2H-CSi, +1% (10-10) biaxial strain | r²SCAN+rVV10 | energy relative to the unstrained cell: 3.519 meV/atom | mean in-plane stress, positive in tension: 5.652 GPa